First-principles data

the reaction CH3CH(CH3)OH* → CH3CH(CH2)OH* + H* on Ru(0001) precovered with 1.3 dmpd per nm², 1.59 nm² cell, dmpd: 2,4-dimethylpentadienyl
functional: harmonic transition-state theory on rev-vdW-DF2
remark: this method missed its lab check on clean surfaces' barriers; any barrier to entering the layer is left out; may be too fast, as any rise to the separated fragments isn't counted
log10 of the reaction probability per collision from the gas (300 °C, if the layer doesn't block it): -2.8

reaction Ir(CH2CHCHCH2)(Cp)* → Ir(CH2CHCCH2)(Cp)* + H* on Ir(111) precovered with 5.6 NH per nm², cell cross-section 1.61 nm^2
functional: harmonic transition-state theory on optB88-vdW//rev-vdW-DF2
remark: the same calculation in rev-vdW-DF2 missed its lab check on clean surfaces' barriers; the layer has a lower arrangement that the search missed; counts from the reactant's rearranged layer; the top may be too high, as its layer is in a higher form than the reactant's; the search may have missed a lower arrangement of the layer; any barrier to entering the layer is left out; may be too fast, as any rise to the separated fragments isn't counted
log10 of the reaction probability per collision from the gas (300 °C, if the layer doesn't block it): -5.8